Simulation summary

Crystal & Symmetry & Case & Functional & Remark & Result \\
\hline
clean Cu2O(111) surface & - & ordered monolayer of the thiol C6HF5S (R-SH → RS* + H*, R = pentafluorophenyl, H* on a surface anion), 2.15 molecules per nm², 2 per cell & optB88-vdW on rev-vdW-DF2 geometries & not checked against measurements; a non-stoichiometric surface may be more stable; includes a rearrangement of the surface & monolayer formation energy per molecule from the uncoated substrate and the vapor (negative values favorable) -2.41 eV \\
amorphous InGaZnO4 (a-InGaZnO4) & - & In atom (with a share of the trapped electrons; neighbours O at 2.24, 2.32, 2.33 and 2.45 Å; nearest metal Ga at 3.06 Å; 3.96 Å from the defect) at an O vacancy holding one H (charge -1; as H on metal; the missing O was bonded to 2 In and 1 Ga; nearest metals Ga at 2.1 Å, Ga at 2.3 Å, In at 2.6 Å, In at 2.8 Å and In at 3.5 Å) & DFT-r2SCAN & such values missed their lab check, which had only other elements; a learned potential made the glass; it may ionize in a larger cell; metals trap two of the electrons, and in HSE06 such forms are almost never as stable as charge +1 & C_Q(¹¹⁵In) -160 MHz; quadrupolar asymmetry parameter η_Q 0.29 \\
4H-SiC & P6_3mc, hexagonal & zinc dopant on a silicon site, in its lowest form at each charge & DD-r2SCAN & not checked against measurements & minimum principal component of the elastic dipole tensor, charge state -2, Fermi level at the valence band maximum (positive for expansion) 5.7 eV; P_2 (principal elastic dipole components ordered P_1 ≤ P_2 ≤ P_3, positive = expansive), q = -2, E_F = E_VBM 5.7 eV; largest principal value of the elastic dipole tensor in charge state -2 with the Fermi level at the VBM (positive for lattice expansion) 14.0 eV \\
hydrolysis of the Ge–F bond of Ge(OH)3-F in water & - & 3 further explicit waters, in pure water, associative path & PBE0-D3(BJ)/SMD//B3LYP-D4 & this method missed its lab check & free energy of the pre-reaction complex with respect to the isolated reactants at 25 °C 6.7 kJ mol⁻¹; Gibbs free energy of the first transition state (Ge-O bond formation) relative to the separated reactants at 25 °C 20.9 kJ mol⁻¹; free-energy difference at 25 °C (first intermediate, an adduct, minus separated reactants) 3.1 kJ mol⁻¹; ΔG(separated reactants → adduct Int2) at 25 °C 14.2 kJ mol⁻¹; ΔG(TS3, Ge–F cleavage) vs. separated reactants at 25 °C 36.9 kJ mol⁻¹; Gibbs free energy of the product complex relative to the separated reactants at 25 °C 13.1 kJ mol⁻¹ \\
Zr5AlPb3 & P63/mcm & r2SCAN structure & LAK + Boltzmann transport with a constant mean free path & not checked against measurements & transverse Lorentz-force magnetoresistance Δρ/ρ (mean over three axes, B × MFP = 100 T nm) 4.2 %; transverse Lorentz-force magnetoresistance Δρ/ρ (mean over three axes, B × MFP = 1000 T nm) 79 %; orbital LMR at B × MFP = 100 T nm (mean of three axes) 1.7 %; orbital LMR at B × MFP = 1000 T nm (mean of three axes) 25 % \\
Ge(110) with a monolayer of H (one on each outermost Ge atom) & - & etch step (*Ge)(*GeH)GeF2 + HF(g) + H2O(g) → (*Ge)GeF3 + *GeH2 + H2O(g) (HF breaking the Ge-Ge chain bond, with H2O as the proton's relay; once the site has reacted with 1 HF), 1.36 nm² cell & HSE06-D3(BJ)//r2SCAN+rVV10 & its k-points omit Γ, so the gap may be too wide & lowest unoccupied orbital energy ε_LUMO of the slab relative to E_vac (post-step, any volatile product removed) -3.52 eV \\
a-Si3N4 with 4.3 NH2/nm² and 4.3 NH/nm² & - & reaction MoO2Br2 → MoO2Br2* (in which the surface's Si-N bond parts) at a full inhibitor layer of acetic acid (bound by AcOH + NH2* → C2H3O2* + NH3; 4.3 per nm²), 1.16 nm² cell, gas at 10 Pa & transition-state theory on HSE06-D3(BJ)//r2SCAN+rVV10 & not checked against measurements; its edge-sharing tetrahedra may be unusually reactive; one patch of a glass that a learned potential made; the slab has a lower form; with estimated vibrations & Arrhenius activation energy for reaction from the adsorbed state (400 °C) 1.08 eV; log10(k/s⁻¹) from the adsorbed state at 400 °C 4.4; log10 of the rate constant of the reverse reaction in s⁻¹ at 400 °C 4.2; log10 of the forward turnover frequency in s⁻¹ at 400 °C, neglecting the reverse reaction -0.6 \\
clean cobalt (0001) surface & - & reaction Ru(tmm)(CO)3 → C7H5O3Ru* + H* (by C-H scission; Ru(tmm)(CO)3 = tricarbonyl(trimethylenemethane)ruthenium) at a full inhibitor layer of butanethiol (bound by BuSH → C4H9S* + ½ H2; 6.1 per nm²), 1.47 nm² cell, gas at 10 Pa & transition-state theory on r2SCAN+rVV10 & not checked against measurements; from a constrained structure, not a true saddle; the inhibitors move aside, over an unknown barrier; the top may be a constrained point on the way into the layer; with estimated vibrations & Arrhenius activation energy for reaction from the adsorbed state (250 °C) 6.40 eV; log10 of the forward prefactor in s⁻¹ at 250 °C, with the adsorbed state as the initial state 12.5; log10(k/s⁻¹) from the adsorbed state at 250 °C -49.2; log10 of the reaction probability per surface collision at 250 °C -64.8 \\
solid Ru(C12H27P)2(C3H5O3)2(CO)2 (C12H27P has SMILES CCCCP(CCCC)CCCC, C3H5O3 has SMILES COCC(=O)[O-]) & - & molecular crystal, space group C2/c, 2 formula units per primitive cell & r2SCAN+rVV10//rev-vdW-DF2 & the same calculation in rev-vdW-DF2 missed its lab check on differences between like compounds & static sublimation energy without vibrational contributions 231.5 kJ mol⁻¹; molar enthalpy of sublimation at T = 298 K, taken as the electronic sublimation energy minus 2RT 226.5 kJ mol⁻¹ \\
gas-phase reaction AlHMe2 + H2O → AlMe2(OH) + H2 & - & - & PBE0-D3(BJ) & not checked against measurements; the reactants first form a complex; the barrier from the reactants' complex may be much higher & enthalpy of activation at 298 K (one step, relative to separated reactants) -34.1 kJ mol⁻¹; entropy change from separated reactants to the transition state of one step (298 K, 1 bar) -149 J/(mol K) \\
dissociative (e,2e) reaction of gas-phase Mo(O)HCl leading to atomic O and rearranged MoHCl⁺ & - & - & r2SCAN-D4//ωB97X-D3(BJ) & not checked against measurements & thermochemical threshold at 0 K 15.06 eV \\
gas-phase protolysis WOCl4 + (CH3)2NNH2 → WO(CH3N(CH3)NH)Cl3 + HCl & - & - & ωB97X-D3(BJ) & - & W-N distance (new bond, first product) 1.96 Å; Mayer bond order (MBO) of the newly formed W–N bond in the first product 1.48; q_Hirshfeld(W) in product 1 0.64 e; r_H–Cl (new bond in product 2) 1.28 Å; Mayer's bond order for the new hydrogen-chlorine bond in the second-listed product 0.99 \\